Simulation summary

Formula & Space group & System & Theory & Remark & Highest Γ-point phonon frequency [1/cm] \\
\hline
Cu2ZnTiS2Se2 & Fmm2 & - & PET-MAD-S 1.6 (machine-learned potential) & without LO-TO splitting & 390 \\
tetragonal Lu$_2$ZnSi & P4/mmm, #123 & - & SevenNet-0 (machine-learned potential) & without LO-TO splitting & 201 \\
IrNi3Pt6Al2 & P3m1 & - & PET-OMat-S (machine-learned potential) & without LO-TO splitting & 305 \\
cubic TiCoPtZn & F$\bar{4}$3m, #216 & - & PET-OMat-S (machine-learned potential) & not the ground state; without LO-TO splitting & 228 \\
orthorhombic Sc$_5$Sb$_4$Te & Immm, #71 & - & MACE-MPA-0 (machine-learned potential) & without LO-TO splitting & 205 \\
trigonal PbMnWO$_6$ & P312, #149 & - & PBEsol & without LO-TO splitting & 772 \\
zavaritskite (bismuth oxyfluoride) & - & - & PET-OMat-S (machine-learned potential) & without LO-TO splitting & 456 \\
montroydite (HgO) & Pnma & -0.75% uniaxial strain along [100] & rev-vdW-DF2 & without LO-TO splitting & 548 \\